First-principles data

We ran DD-PBE0 on HSE06 geometries on Mg incorporated on the Hf sublattice complexed with the H interstitial (Mg$_{\mathrm{Hf}}$–H$_{\mathrm{i}}$) in m-HfO$_2$ (charge 0, spin 1/2, about C1 symmetry, nucleus: Hf with 7 O at 2.04 to 2.27 Å, 2.1 Å from the atom with the most spin) (remark: this charge is never the stable one) and found that its N↑ − N↓ in the atom's Voronoi cell is -0.008 electrons.